First-principles data

A neutral Mn vacancy (VMn) in tetragonal Cs$_3$H$_5$Mn (I4/mcm, #140) (36-atom supercell, elemental reference states) was studied in mBEEF (remark: doubtful: it includes the strain energy of another functional's geometry), where its defect formation energy equals 5.18 eV. A neutral Ca vacancy (VCa) (next to 4 Ba, 6 Ca and 2 Sr) in triclinic Ba$_3$Ca$_8$Sr$_3$ (P-1, #2) (28-atom supercell, elemental reference states) was studied in MACE-MPA-0 (machine-learned potential), where its defect formation energy equals 0.89 eV. A neutral Zr vacancy (VZr) (14-fold site) in tetragonal Fe$_2$RuZr$_3$ (P4/mmm, #123) (24-atom supercell, elemental reference states) was studied in HSE06 hybrid DFT (remark: doubtful: it includes the strain energy of another functional's geometry), where its defect formation energy equals 2.27 eV. Within N12, a neutral Hf vacancy (VHf) in trigonal HfS$_2$TaTe$_2$ (P3m1, #156) (24-atom supercell, elemental reference states) (remark: doubtful: it includes the strain energy of another functional's geometry) is found to have a defect formation energy of 4.16 eV. A neutral P self-interstitial (P$_\text{i}$) in rhombohedral In$_7$P$_6$Sb (R3m, #160) (42-atom supercell, elemental reference states) was studied in PET-OMat-S (machine-learned potential), where its defect formation energy equals 1.72 eV. Neutral Pd on the Ca site (PdCa) in orthorhombic CaO$_3$Pd (Cmcm, #63) (30-atom supercell, elemental reference states) was studied in BEEF-vdW (remark: doubtful: it includes the strain energy of another functional's geometry), where its defect formation energy equals 6.81 eV. Neutral Sn on the Tl site (SnTl) in monoclinic S$_3$Sn$_2$Tl$_2$ (C2/c, #15) (28-atom supercell, elemental reference states) was studied in r2SCAN meta-GGA, where its defect formation energy equals 0.94 eV. A neutral Ar interstitial (Ar$_\text{i}$) in tetragonal Rh$_5$SiZr (P4/mmm, #123) (28-atom supercell, elemental reference states) was studied in r2SCAN meta-GGA, where its defect formation energy equals 7.05 eV. Within DFT (PBEsol), a neutral H interstitial in Ti6RuCu5 (Cm) (36-atom cell, from the pure elements) is found to have a defect formation energy of -0.76 eV. Within MACE-MPA-0 (machine-learned potential), a neutral Sc vacancy in Sc2IrNi3 (R-3m) (24-atom cell, from the pure elements) is found to have a defect formation energy of 2.46 eV. A neutral La vacancy (VLa) in rhombohedral Ca$_2$LaN$_2$ (R-3m, #166) (35-atom supercell, elemental reference states) was studied in rVV10, where its defect formation energy equals 4.42 eV. A neutral Pd vacancy in Pd2NiTe6 (P-31m) (27-atom cell, from the pure elements) was studied in TM (remark: doubtful: it includes the strain energy of another functional's geometry), where its defect formation energy equals 1.56 eV.